SevenNet-l3i5 (machine-learned potential) gives ZrTiPd₂(110) surface (space group P4/mmm) (film thickness 6.5 Å) a surface energy of 1.1 J/m².